DFT results

(0 0 1) B11 TiAg surface, slab: large | r²SCAN | meta-GGA (r2SCAN) adsorption energy for *F -0.55 eV
Cu6Al19Se32 (copper aluminum selenide) (space group P-4, No. 81), (2 0 1) slab | r²SCAN | meta-GGA (r2SCAN) adsorption energy for *F -2.06 eV